Calculated properties

Aea2 Si2CN4(100) on Fm-3m HfO2(110) by r²SCAN+rVV10 => work of separation 1.97 J/m², shortest distance across 1.63 Å, interface dipole 2.00 eV